First-principles data

[MVS] trigonal In2GaAl3Sb6 in #156, neutral In monovacancy (V_In) (site 1 of 2), calculated in a cell of 36 atoms (remark: doubtful: the moment doesn't fit the electron count, so bands are partly filled on this k-mesh): net spin moment of the cell = 1.167 μB, largest spin moment on one atom = 0.277 μB
[PBEsol] tetragonal HfV2WO10 in #75, Ti incorporated on the vanadium sublattice (Ti_V), 1 out of 4: net spin moment of the cell = 1 μB, largest spin moment on one atom = 0.280 μB
[r²SCAN] chalcopyrite CuGaTe2, Ru incorporated on the Cu sublattice (Ru_Cu), 1 out of 10: net spin moment of the cell = 3 μB, largest spin moment on one atom = 1.858 μB
[r²SCAN] Ba2BiTaO6 in C2/m, Ge substituting for Ta, 1 in 4 (remark: doubtful): net spin moment of the cell = 0.991 μB
[N12] GdVO4 in I41/amd, Y substituting for Gd, 1 in 6: net spin moment of the cell = 35 μB, largest spin moment on one atom = 6.752 μB
[r²SCAN+SOC] AlB2-type ScB2 in #191, Mn incorporated on the Sc sublattice (Mn_Sc), 1 out of 8 (remark: doubtful): net spin moment of the cell = 2.713 μB
[rev-vdW-DF2] orthorhombic Ca2GeO4 in #70, Sb incorporated on the Ge sublattice (Sb_Ge), 1 out of 6: net spin moment of the cell = 0.959 μB, largest spin moment on one atom = 0.144 μB
[PBEsol+SOC] post-perovskite MgSiO3, Re incorporated on the Mg sublattice (Re_Mg), 25% Re-doped: net spin moment of the cell = 1.008 μB, largest spin moment on one atom = 0.780 μB, largest orbital moment on one atom, in size = 0.132 μB
[BEEF-vdW] orthorhombic Zr2TiGeO8 in #21, Nb incorporated on the Ti sublattice (Nb_Ti), 1 out of 4: net spin moment of the cell = 0.999 μB, largest spin moment on one atom = 0.303 μB
[HISS] orthorhombic KNaTa2O6 in #38, Ti incorporated on the Ta sublattice (Ti_Ta), 1 out of 6: net spin moment of the cell = 1 μB
[r²SCAN] monoclinic In3AlP3As in #8, neutral As monovacancy (V_As) (site 2 of 2), calculated in a cell of 32 atoms (remark: doubtful: the moment doesn't fit the electron count, so bands are partly filled on this k-mesh): net spin moment of the cell = 0.889 μB, largest spin moment on one atom = 0.105 μB
[r²SCAN+D4] FrZnAs in P63/mmc, In substituting for Zn, 1 in 8 (remark: doubtful): net spin moment of the cell = 0.222 μB, largest spin moment on one atom = 0.028 μB
[SOGGA] stannite Cu2HgSnTe4, W incorporated on the Hg sublattice (W_Hg), 1 out of 4 (remark: doubtful: the moment doesn't fit the electron count, so bands are partly filled on this k-mesh): net spin moment of the cell = 0.991 μB, largest spin moment on one atom = 0.619 μB
[PBEsol] trigonal ordered InP0.5Sb0.5 in #156, neutral In antisite on the P site (In_P) (site 2 of 3), calculated in a cell of 36 atoms (remark: doubtful: the moment doesn't fit the electron count, so bands are partly filled on this k-mesh): net spin moment of the cell = 0.995 μB, largest spin moment on one atom = 0.114 μB
[MS-B86bl] Ba2Zr3O8 in C2/m, neutral Ba vacancy, 26-atom cell: net spin moment of the cell = 2.001 μB, largest spin moment on one atom = 0.654 μB
[HSE06] cubic Co3AuN in #221, Ga incorporated on the Au sublattice (Ga_Au), 1 out of 8: net spin moment of the cell = 39.3 μB, largest spin moment on one atom = 1.650 μB
[rSCAN] tetragonal ScAl5N6 in #115, neutral Sc monovacancy (V_Sc), calculated in a cell of 48 atoms: net spin moment of the cell = 1 μB, largest spin moment on one atom = 0.172 μB
[PBEsol] wolframite-type MgMoO4 in P2/c, Si substituting for Mg, 25% Si (remark: doubtful: the cells may be in different spin or electronic states, so their differences needn't come from the stated change): net spin moment of the cell = 0.003 μB, largest spin moment on one atom = 0.295 μB
[r²SCAN] monoclinic YCuS2 in #14, neutral H in an interstitial position (H_i), calculated in a cell of 32 atoms: net spin moment of the cell = 1 μB, largest spin moment on one atom = 0.185 μB
[r²SCAN] trigonal Al6As5Sb in #156, Ti incorporated on the Al sublattice (Ti_Al) (site 6 of 6), 1 out of 24: net spin moment of the cell = 1 μB, largest spin moment on one atom = 0.785 μB
[r²SCAN] monoclinic BaAg2TiF8 in #10, vanadium incorporated on the Ti sublattice, 1 out of 4: net spin moment of the cell = 1 μB, largest spin moment on one atom = 0.851 μB
[PBEsol] tetragonal NpOSe in #129, Cl incorporated on the Se sublattice (Cl_Se), 1 out of 8: net spin moment of the cell = 25 μB, largest spin moment on one atom = 2.785 μB
[mBJ] 4H-SiC, Na incorporated on the Si sublattice (Na_Si) (site 2 of 2), 1 out of 16: net spin moment of the cell = 1 μB, largest spin moment on one atom = 0.168 μB
[r²SCAN+rVV10] trigonal TiMn2O6 in #162, neutral Mn monovacancy (V_Mn), calculated in a cell of 27 atoms (remark: not the ground state): net spin moment of the cell = 11 μB, largest spin moment on one atom = 2.540 μB